DFT results

Within DFT (LDA), Pb at the Pd position in cubic Pd₃In (space group No. 221) (1 in 24) is found to have a substitution energy E_sub of -0.24 eV. monoclinic ordered InP₀.₈Sb₀.₂ (space group No. 8) was studied in SevenNet-0 (machine-learned potential), where its Debye temperature ΘD from the average sound velocity equals 229.5 K. Within mTASK, Se at the Ge position in tetragonal Zr₃GeO₈ (space group No. 121) (1 in 4) is found to have a calculated width of the largest electronic gap close to EF of 4.324 eV and a calculated occupied-unoccupied gap of 4.324 eV. A neutral Ba vacancy (site 1 of 2) in Ba3As2P (space group P-62m) (36-atom cell, from the pure elements) was studied in DFT-r2SCAN, where its energy of formation equals 4.13 eV. Within DFT-r2SCAN, orthorhombic Pb₄CdS₅(100) (space group No. 71) (4.1 Å film) (remark: doubtful: the cells may differ in a second way, such as a distortion that only some of them made, so their differences needn't come from the stated change) is found to have a conduction band minimum below the vacuum level of 3.02 eV. Within MS1, monoclinic CaMgNbN₃ (space group No. 5) is found to have a formation energy per atom of -1.08 eV/atom. monoclinic RbO₂F₂(100) (space group No. 12) (10.0 Å film) was studied in DFT-PBEsol, where its γ_surf equals 0.07 J/m^2. Sb substituting for Te in Cs2TeO3 (space group P3) (1 in 6) was studied in DFT-r2SCAN, where its total magnetic moment per cell equals 1 μ_B and its largest local spin magnetic moment μ_spin equals 0.189 μ_B. Within DFT-PBEsol, a neutral Se-on-Ge antisite in GeSe2 (space group I-42d) (30-atom cell, Ge-rich) is found to have an energy of formation of 2.41 eV. monoclinic La₂Ni₃Si₂(110) (space group No. 12) (10.4 Å film) was studied in SCAN+rVV10, where its workfunction equals 3.02 eV. Within DFT-r2SCAN, triclinic ordered Cd₀.₆Hg₀.₄S₀.₂Te₀.₈(010) (space group No. 1) (4.5 Å film) is found to have a conduction band minimum below the vacuum level of 3.54 eV. tetragonal Pt₄Pd₅Ge₄(101) (space group No. 87) (7.4 Å film) was studied in HISS, where its calculated bandgap equals 0.00 eV. Within DFT-r2SCAN, S at the Se position in orthorhombic CuAlSeTe (space group No. 24) (1 in 8) is found to have an a-axis length of 5.815 Å, a b of 5.821 Å, a c-axis length of 11.45 Å, an avg. dopant–NN distance (4 neighbors) of 2.325 Å and a volumetric strain based on volume per atom of -0.937 %. The (010) surface of Ni7In3 (space group C2/m) (3.8 Å film) was studied in BLYP (remark: doubtful: the average over energy may be far from the value at the Fermi level itself, and can even change the other way), where its average DOS within approximately ±0.2 eV of the Fermi level equals 1.296 states/eV per atom. Within OFR2, hexagonal Zr₆VSb₂ (space group No. 189) is found to have an average volume per atom of 21.4 A^3/atom. Hg substituting for Ga in CaGa2As2 (space group P63/mmc) (1 in 28) was studied in DFT-r2SCAN, where its a-axis length equals 3.986 Å, its c-axis length equals 16.69 Å, its avg. dopant–NN distance (4 neighbors) equals 2.647 Å and its volumetric strain based on volume per atom equals 0.401 %. trigonal MgPb₂SSe₂ (space group No. 156) was studied in DFT-r2SCAN, where its average volume per atom equals 25.5 A^3/atom. Within HSE06+D3(BJ), a neutral H interstitial in monoclinic ordered GaTe₀.₅Se₀.₁₂₅S₀.₃₇₅ (space group No. 6) (32-atom cell) is found to have a calculated occupied-unoccupied gap of 0.000 eV. A neutral Ge vacancy in Si3C2Ge (space group P-4m2) (48-atom cell, from the pure elements) was studied in DFT-HSE06 (remark: doubtful: it includes the strain energy of another functional's geometry), where its energy of formation equals -1.43 eV. Within DFT-PBEsol, a neutral Al-on-As antisite in rhombohedral ordered Al₀.₇₅Ga₀.₂₅Sb₀.₇₅As₀.₂₅ (space group No. 160) (32-atom cell, from the pure elements) is found to have an energy of formation of 2.69 eV. Sr4PoS3 (space group Pm-3m) was studied in DFT-HSE06, where its formation energy per atom equals -2.05 eV/atom. Within DFT-r2SCAN, a (101̄0)-oriented film of MgYAl (about 9 Å thick, with Sc for the outermost Y) is found to have a workfunction of 3.91 eV. Within r²SCAN+rVV10, Mn at the Li position in cubic Li₂O (space group No. 225) (1 in 32) (remark: doubtful) is found to have a total magnetic moment per cell of 4 μ_B. monoclinic CoPtCu₅ (space group No. 8) was studied in DFT (LDA), where its average DOS within approximately ±0.4 eV of the Fermi level equals 0.559 states/eV per atom, its spin polarisation of the electronic states near the Fermi level equals -37.42 % and its largest local spin magnetic moment μ_spin equals 1.438 μ_B. Within DFT-r2SCAN, trigonal Ba₂IrZn₆ (space group No. 164) is found to have a calculated bandgap of 0.00 eV. tetragonal Ta₄PtNi (space group No. 124) was studied in DFT-HSE06 (remark: doubtful: it includes the strain energy of another functional's geometry), where its formation energy per atom equals -0.37 eV/atom. Within DFT-r2SCAN, rhombohedral LaAg₂Zn (space group No. 166) is found to have an average volume per atom of 22.6 A^3/atom. Zr6Co4AgAu (space group I4/mmm) was studied in DFT (LDA), where its average volume per atom equals 16.2 A^3/atom. tetragonal ErCo₂Ge₂ (space group No. 139) was studied in DFT-PBEsol, where its average volume per atom equals 15.2 A^3/atom. orthorhombic NiAlO₄ (space group No. 47) was studied in DFT-PBEsol, where its average volume per atom equals 8.9 A^3/atom. Within DFT-r2SCAN, monoclinic Fe₂Pd₈Al(100) (space group No. 12) (13.2 Å film) is found to have an average DOS within approximately ±0.2 eV of the Fermi level of 0.552 states/eV per atom, a spin polarisation of the electronic states near the Fermi level of -50.65 % and a largest local spin magnetic moment μ_spin of 3.562 μ_B. Within vdW-DF, Zr at the Mg position in B4 MgSe (1 in 36) is found to have a total magnetic moment per cell of 1.989 μ_B and a largest local spin magnetic moment μ_spin of 1.486 μ_B.